DFT results

| compound | space group | functional | volume [Å³ per atom] |
|---|---|---|---|
| CaTaN2 | R-3m | HSE06 hybrid DFT | 11.9 |
| Pd7Pb | I4/mmm | HSE06 hybrid DFT | 15.8 |